Simulation summary

- Al₂HgO₆Sn in #148: DFT (LDA) (remark: doubtful: it includes the strain energy of another functional's geometry) formation energy -2.27 eV per atom
- As₄Mg in #14: r2SCAN+rVV10 calculated band gap 0.31 eV
- Cd2Zn3S4Se in Imm2, (100) surface, 5.9 Å film: MACE-MPA-0+D3(BJ) (machine-learned potential) surface energy 0.61 J/m²
- Al₉CoNi₅ in #146: DFT (r2SCAN) density of states within about 0.4 eV of the Fermi level 0.326 states/eV per atom, energy of mixing from Co2Al3 and Ni2Al3 in the P-3m1 structure -5.831 meV/atom